1. monoclinic HfO2(001)/amorphous SiO2 stack, O vacancy (charge 0; 3.4 Å into the monoclinic HfO2 from the interface; nearest its centre are Hf at 1.9 Å, Hf at 2.0 Å and Hf at 2.1 Å) in a stack: PBEsol on HSE06 geometries (remark: atoms' shifts narrowly missed their lab check; one small model of the interface) initial-state O 1s binding-energy shift caused by the defect (one atom 2.8 Å from the defect's centre) 0.07 eV, initial-state O 1s binding-energy shift caused by the defect (mean over 3 atoms 2.9 Å from the defect's centre) 0.03 eV, initial-state O 1s binding-energy shift caused by the defect (one atom 3.1 Å from the defect's centre) -0.01 eV, initial-state O 1s binding-energy shift caused by the defect (one atom 3.3 Å from the defect's centre) 0.01 eV, initial-state Hf 4f binding-energy shift caused by the defect (one atom 3.4 Å from the defect's centre) -0.03 eV, initial-state O 1s binding-energy shift caused by the defect (one atom 3.4 Å from the defect's centre) -0.02 eV